First-principles data

optB88-vdW predicts that an As-for-S substitution (AsS) (site 1 of 3) in platinum tantalum sulfide (PtTa₂S₆) (C2/m) (1 in 18) has a density of states N(E) averaged over approximately E_F ± 0.4 eV of 0.166 states/eV per atom.
MS-PBEl predicts that the (010) surface of Sr2ZnNAs (P21/m) (4.0 Å film) has an IP of 2.9 eV.
HSE12s predicts that a (1 0 1)-oriented surface of Rh-Pd compound Rh₅Pd (P4/mmm) (10.4 Å film) has a density of states N(E) averaged over approximately E_F ± 0.2 eV of 0.874 states/eV per atom.
r2SCAN predicts that a (1 1 0)-oriented surface of Sc-Ni-Zn compound Sc₅Ni₄Zn (P4/mmm) (8.9 Å film) has a density of states N(E) averaged over approximately E_F ± 0.2 eV of 0.712 states/eV per atom.